Simulation summary

AgAu₃Hg₄S₄ [P-1] was studied in r2SCANh, where its computed band gap equals 1.15 eV.

Within optPBE-vdW, a 2D sheet of plutonium(III) bromide [Cmcm] (1 layer) is found to have a magnetic moment of 1.25 μB per atom.